Simulation summary

Calculations on As in place of Si at the interface of C49-TiSi2(131) on Si(111) (1.3×10¹⁴ per cm²) with DFT-HSE06 (remark: an idealized interface; the same calculation in r2SCAN failed its lab check) yield a Δφ<sub>Bn</sub>, doped minus clean interface of -0.23 eV.
Calculations on H as an interstitial at the interface of TiSi(001) on Si(111) (1.95×10¹⁴ per cm²) with DFT-r2SCAN (remark: the contact is strongly strained; an idealized interface; this method failed its lab check) yield an energy of the interstitial configuration in the interior of silicon, measured from the primary interface site of 1.36 eV, an E(interstitial at interface) − E(main interface site) of 0.00 eV and an E(interstitial in TiSi bulk) − E(main interface site) of -0.01 eV.
With DFT-r2SCAN, we obtain for a film of YPt<sub>2</sub> on BAs(001) an interfacial energy of 0.54 J/m^2.
With r²SCAN+rVV10, we obtain for the Pt(111)/zircon-structured ScPO<sub>4</sub>(100) interface (remark: this method failed a lab check: a work of adhesion's change between two substrates) an ideal work of separation (W<sub>sep</sub>) of 0.70 J/m^2, an adhesion work (no more than twice the surface energy of the metal) of 0.70 J/m^2 and a contact angle θ of 132 deg.
With r²SCAN+rVV10, we obtain for C2/m In2Si2O7(110) on Fd-3m C(111) a shortest distance across the interface of 1.42 Å.
With r²SCAN+rVV10, we obtain for the Hf<sub>3</sub>Te<sub>2</sub>(001)/K<sub>2</sub>Se<sub>3</sub>(010) interface (remark: this method failed a lab check: work of separation) a separation work of 0.30 J/m^2.
Calculations on cubic CdSe(110) on top of As<sub>2</sub>Se<sub>3</sub>(010) with r²SCAN+rVV10 with HSE06 band edges yield a valence band offset of CdSe with respect to As<sub>2</sub>Se<sub>3</sub> of -0.08 eV and a conduction band offset of CdSe with respect to As<sub>2</sub>Se<sub>3</sub> of -0.66 eV.
With r²SCAN+rVV10, we obtain for the NdTe(100)/Si<sub>2</sub>N<sub>2</sub>O(110) interface a shortest distance across the interface of 2.27 Å and an interfacial dipole of -1.52 eV.